Q: What does DFT-PBEsol give for ScCu2GaO4 [C2/m, monoclinic] (in the ScCu2InO4 lattice)?
A: The lowest ω_opt(Γ) (< 0 if imaginary) is 79.18 cm^-1.

Task: estimate the DFT-r2SCAN result for SrGaGeH [P3m1, trigonal] (under biaxial strain of -2% in the (10-10) plane).
Answer: lowest ω_opt(Γ) (< 0 if imaginary) 121.2 cm^-1

Task: estimate the DFT (LDA) result for PbAs2Se2Te2 [R-3m, rhombohedral].
Answer: lowest ω_opt(Γ) (< 0 if imaginary) 39.71 cm^-1

Task: estimate the PET-OMat-S (machine-learned potential) result for MnFe3 [P2/m, monoclinic].
Answer: lowest ω_opt(Γ) (< 0 if imaginary) 158.3 cm^-1

Task: estimate the MACE-MPA-0 (machine-learned potential) result for AgBiO2 [P4mm, tetragonal] (in the AuBiO2 lattice) (remark: doubtful: it relaxed to a cell whose proportions differ from the given one's by over 8%).
Answer: lowest ω_opt(Γ) (< 0 if imaginary) 79.38 cm^-1

Task: estimate the DFT-PBEsol result for InGaAs2 [P3m1, trigonal].
Answer: lowest ω_opt(Γ) (< 0 if imaginary) 43.83 cm^-1

Task: estimate the PET-OMat-S (machine-learned potential) result for Ti3Si3N8 [R3, rhombohedral].
Answer: lowest ω_opt(Γ) (< 0 if imaginary) 122.0 cm^-1

Q: What does DFT-PBEsol give for NaO3Cl [P21/m, monoclinic]?
A: The lowest ω_opt(Γ) (< 0 if imaginary) is 31.59 cm^-1, the ⟨ε∞⟩ is 2.465 and the directionally averaged long-wavelength refractive index is 1.570.
Measurements on NaO3Cl (P213) find an electronic permittivity of 2.26 (square of refractive index, labelled sodium D line) and a refractive index of 1.585 (single crystal, at 257 nm).